Computed values

1. Mn2Ru4Al3In3 (I4/mmm): PBEsol+DMFT long-time d-shell moment in the paramagnet (maximum over sites) 3.337 μB, max. instantaneous d moment 3.514 μB
2. K2ZrRuO6 (Fm-3m): PBEsol+DMFT long-time d-shell moment in the paramagnet (maximum over sites) 1.090 μB, max. instantaneous d moment 1.969 μB, ratio of the quasiparticle effective mass to the band mass 1.909
3. La3Ni2 (Fmmm): PBEsol+DMFT long-time d-shell moment in the paramagnet (maximum over sites) 0.082 μB, max. instantaneous d moment 1.028 μB, ratio of the quasiparticle effective mass to the band mass 1.137
4. Ni5Sb (Cmmm): PBEsol+DMFT long-time d-shell moment in the paramagnet (maximum over sites) 0.174 μB, max. instantaneous d moment 1.007 μB, ratio of the quasiparticle effective mass to the band mass 1.737
5. CoAg2SnTe4 (I-42m): PBEsol+DMFT (remark: not the ground state) long-time d-shell moment in the paramagnet (maximum over sites) 1.869 μB, max. instantaneous d moment 2.015 μB
6. Ti2Hf3CN4 (P-6m2): PBEsol+DMFT long-time d-shell moment in the paramagnet (maximum over sites) 0.099 μB, max. instantaneous d moment 1.417 μB, ratio of the quasiparticle effective mass to the band mass 1.043
7. MnW3B8 (Fmmm): PBEsol+DMFT (remark: not the ground state) long-time d-shell moment in the paramagnet (maximum over sites) 3.122 μB, max. instantaneous d moment 3.385 μB
8. HfNbCN (P-6m2): PBEsol+DMFT long-time d-shell moment in the paramagnet (maximum over sites) 0.051 μB, max. instantaneous d moment 1.654 μB, ratio of the quasiparticle effective mass to the band mass 1.029
9. CaMn2Sn2 (I4/mmm): PBEsol+DMFT long-time d-shell moment in the paramagnet (maximum over sites) 3.357 μB, max. instantaneous d moment 3.531 μB
10. ScNbW4 (F-43m), with the lattice vectors of ScZrW4: PBEsol+DMFT long-time d-shell moment in the paramagnet (maximum over sites) 0.044 μB, max. instantaneous d moment 1.753 μB, ratio of the quasiparticle effective mass to the band mass 1.014
11. CoAu (P4/nmm): PBEsol+DMFT long-time d-shell moment in the paramagnet (maximum over sites) 1.233 μB, max. instantaneous d moment 1.740 μB, ratio of the quasiparticle effective mass to the band mass 3.874
12. Mg3Mn3Se4Te2 (P3m1), +2% (0001) biaxial strain: PBEsol+DMFT (remark: not the ground state) long-time d-shell moment in the paramagnet (maximum over sites) 4.845 μB, max. instantaneous d moment 4.861 μB